At the MACE-MPA-0 (machine-learned potential) level, ScAgZnAl [F-43m] shows a longitudinal wave velocity of the polycrystalline aggregate of 4.537 km s⁻¹, an aggregate shear-wave velocity V_S of 2.178 km s⁻¹ and a Debye temperature Θ_D from the average sound velocity of 282.5 K.
According to r2SCAN+D3(BJ), tetragonal Nb3S2 [I4/mmm] has a lowest q = 0 optical phonon frequency ν_opt (minus sign if imaginary) of 83.05 cm-1.
At the PET-OMat-S (machine-learned potential) level, AlB3P2As2 [P3m1] (remark: without LO-TO splitting) shows an ω_max(Γ) of 729 cm-1.
At the PBEsol0 level, tetragonal SrC2 [I4/mmm] (+2.4% biaxial strain in the (110) plane) shows a calculated lowest direct bandgap of 4.411 eV.